First-principles data

Within PBEsol, Ag2CdSnTe4 (I-42m, tetragonal) is found to have a lowest q = 0 optical phonon frequency ν_opt (minus sign if imaginary) of 28.16 cm⁻¹.
Mg5Ni (P4/mmm, tetragonal) was studied in LDA (remark: doubtful: it includes the strain energy of another functional's geometry), where its formation energy equals -0.03 eV atom⁻¹.
Within HISS, YAlF6 (Fm-3m, cubic) is found to have a V/N of 15.7 Å³/atom.
VW (P21/m) was studied in SOGGA11, where its computed band-gap energy equals 0.00 eV.
Nb3Ru2Mo (Amm2) was studied in HSE06, where its computed band-gap energy equals 0.00 eV.
ilmenite-type zinc metagermanate (R-3, rhombohedral) ((11-20) plane strained biaxially by +3%) was studied in r²SCAN (remark: doubtful: a label or description may not fit the structure that was computed; without LO-TO splitting), where its maximum zone-center phonon frequency (no LO-TO splitting) equals 713 cm⁻¹.
SrCa2NP (P4/mmm, tetragonal) was studied in HSE06, where its computed smallest valence-to-conduction band gap at the same k-point equals 1.163 eV.
Within r²SCAN, CuSnSb2 (Cmmm, orthorhombic) is found to have a formation energy of 0.16 eV atom⁻¹.
Ti3C2 (P-3m1, trigonal) (at the lattice parameters of Zr3C2) was studied in r²SCAN, where its computed band-gap energy equals 0.00 eV.
Within MACE-MPA-0+D3(BJ) (machine-learned potential), RbCaSbI6 (P312, trigonal) (remark: without LO-TO splitting) is found to have a maximum zone-center phonon frequency (no LO-TO splitting) of 184 cm⁻¹.
Within r²SCAN, ordered K2Se0.5S2.5 (Cm, monoclinic) is found to have a static dielectric constant of 7.3.
Within r2SCAN+D3(BJ), LaHBrI (P63mc) is found to have a V/N of 27.8 Å³/atom.
Within HSE06, Cs2CdS2 (Ibam, orthorhombic) ((010) plane strained biaxially by -1.6%) is found to have a computed smallest valence-to-conduction band gap at the same k-point of 3.466 eV.
SrNi2Si (R-3m) was studied in HSE06, where its incompressibility equals 84 GPa.
FeIr3 (P63/mmc, hexagonal) was studied in HSE06 (remark: not the ground state), where its V/N equals 13.8 Å³/atom.
Within RPA@r2SCAN, VNi2Zn (P4/mmm) is found to have a formation energy of -0.22 eV atom⁻¹.
Ca2MgPAs (Cmc21, orthorhombic) was studied in HSE06, where its computed smallest valence-to-conduction band gap at the same k-point equals 2.252 eV.
Within r²SCAN, LaYCu2S4 (P-3m1, trigonal) ((11-20) plane strained biaxially by +1.5%) is found to have a strain perpendicular to the (11-20) plane of -1.637 %.
Within PET-MAD-S 1.6 (machine-learned potential), In3P2As (Imm2) is found to have a V/N of 26.6 Å³/atom.
Ca2CdZnSe4 (Amm2, orthorhombic) was studied in PET-MAD-S 1.6 (machine-learned potential), where its lowest q = 0 optical phonon frequency ν_opt (minus sign if imaginary) equals 37.13 cm⁻¹.
TeS2 (tellurium disulfide) (C2, monoclinic) was studied in HSE06+D3(BJ), where its V/N equals 25.3 Å³/atom.
LaNbO4 (lanthanum niobate) (C2/m, monoclinic) was studied in r2SCAN+D3(BJ)-ATM (remark: doubtful: it includes the strain energy of another functional's geometry), where its formation energy equals -3.28 eV atom⁻¹.
Within MACE-MPA-0 (machine-learned potential), MgCu3B (Amm2, orthorhombic) (remark: without LO-TO splitting) is found to have a maximum zone-center phonon frequency (no LO-TO splitting) of 478 cm⁻¹.
Within MACE-MPA-0 (machine-learned potential), Sc4Fe3Ru (Im-3m, cubic) is found to have an aggregate shear-wave velocity V_S of 2.722 km s⁻¹ and a θ_D^el of 361.4 K.